Calculated properties

Calculations on gaseous CrI3 (name: chromium triiodide) with binary-encounter-Bethe (BEB) theory on Hartree-Fock orbitals with an ωB97M-V threshold (remark: not checked against measurements; its ionization threshold is unsure) yield a Maxwellian electron-impact ionization rate coefficient at Te = 2 eV of 7.8e-16 m³/s and a Maxwellian electron-impact ionization rate coefficient at Te = 3 eV of 6e-15 m³/s.